Q: What does HSE06 on r2SCAN geometries give for Al-site-doped AlP (F-43m) with 7.6×10²⁰ Cd atoms per cm³ (3.12% of that sublattice) (neutral dopants in a periodic supercell, undoped r2SCAN lattice parameters, without SOC) (remark: not checked against measurements; the mass is rough, as the band is strongly mixed)?
A: The band velocity relative to the undoped band's (corrected for the array's band folding, at the Fermi surface) is 0.95.

Task: estimate the TASK on r2SCAN geometries result for Te-site-doped CdTe (F-43m) with 2.3×10²⁰ I atoms per cm³ (1.56% of that sublattice) (periodic dopant array, charge state q = 0, cell fixed to the undoped r2SCAN+rVV10 lattice, no SOC) (remark: not checked against measurements).
Answer: band velocity relative to the undoped band's (corrected for the array's band folding, at the Fermi surface) 0.99, spectral weight kept by the unfolded band (at the Fermi surface) 98 %, share of the band on I (at the Fermi surface) 0.7 % and share of the band on the replaced atom before doping (at the Fermi surface) 0.8 %

Task: estimate the HSE06 on r2SCAN geometries result for InP (F-43m) with B on 3.12% of the In sites (6.1×10²⁰ cm⁻³) (periodic array of neutral dopants, at the undoped r2SCAN+rVV10 lattice, no spin-orbit coupling) (remark: not checked against measurements).
Answer: band velocity relative to the undoped band's (corrected for the array's band folding, conduction band, at the level that one electron per dopant would reach) 0.91, spectral weight kept by the unfolded band (conduction band, at the level that one electron per dopant would reach) 89 %, share of the band on B (conduction band, at the level that one electron per dopant would reach) 2.2 % and share of the band on the replaced atom before doping (conduction band, at the level that one electron per dopant would reach) 1.8 %

Q: What does DFT-r2SCAN give for GaAs (F-43m) with a substitutional calcium concentration of 1.4×10²¹ cm⁻³ (6.25% of the gallium sublattice) (neutral dopants in a periodic supercell, undoped r2SCAN lattice parameters, without SOC) (remark: not checked against measurements; the mass is rough, as the band is strongly mixed)?
A: The band velocity relative to the undoped band's (corrected for the array's band folding, at the Fermi surface) is 0.62.

Q: What does TASK on r2SCAN geometries give for B-site-doped BAs (F-43m) with 5.7×10²⁰ Sn atoms per cm³ (1.56% of that sublattice) (neutral dopants in a periodic supercell, undoped r2SCAN lattice parameters, without SOC) (remark: not checked against measurements)?
A: The band velocity relative to the undoped band's (corrected for the array's band folding, at the Fermi surface) is 0.99, the spectral weight kept by the unfolded band (at the Fermi surface) is 73 %, the share of the band on Sn (at the Fermi surface) is 5.7 % and the share of the band on the replaced atom before doping (at the Fermi surface) is 0.7 %.

Q: What does LAK on r2SCAN geometries give for wurtzite CdS (P63mc) with Cl on 1.39% of the S sites (2.8×10²⁰ cm⁻³) (periodic array of neutral dopants, at the undoped r2SCAN+rVV10 lattice, no spin-orbit coupling) (remark: not checked against measurements)?
A: The band velocity relative to the undoped band's (corrected for the array's band folding, at the Fermi surface) is 0.99, the spectral weight kept by the unfolded band (at the Fermi surface) is 98 %, the share of the band on Cl (at the Fermi surface) is 0.8 % and the share of the band on the replaced atom before doping (at the Fermi surface) is 0.7 %.

Task: estimate the LAK on r2SCAN geometries result for C2/m β-Ga2O3 with 1.67% Pb substitution on the Ga sublattice (6.3×10²⁰ dopants/cm³) (uncharged dopants in a regular array, each next to 6 oxygen atoms, r2SCAN lattice as before doping, mirror-only site symmetry, SOC ignored) (remark: not checked against measurements; another form is close in energy, and other methods may prefer it).
Answer: band velocity relative to the undoped band's (corrected for the array's band folding, conduction band, at the level that one electron per dopant would reach) 0.94, spectral weight kept by the unfolded band (conduction band, at the level that one electron per dopant would reach) 84 %, share of the band on Pb (conduction band, at the level that one electron per dopant would reach) 3.0 % and share of the band on the replaced atom before doping (conduction band, at the level that one electron per dopant would reach) 0.9 %

Q: What does LAK on r2SCAN geometries give for Ga-site-doped GaAs (F-43m) with 3.4×10²⁰ Y atoms per cm³ (1.56% of that sublattice) (neutral dopants in a periodic supercell, undoped r2SCAN lattice parameters, without SOC) (remark: not checked against measurements)?
A: The band velocity relative to the undoped band's (corrected for the array's band folding, conduction band, at the level that one electron per dopant would reach) is 0.98, the spectral weight kept by the unfolded band (conduction band, at the level that one electron per dopant would reach) is 94 %, the share of the band on Y (conduction band, at the level that one electron per dopant would reach) is 1.3 % and the share of the band on the replaced atom before doping (conduction band, at the level that one electron per dopant would reach) is 0.9 %.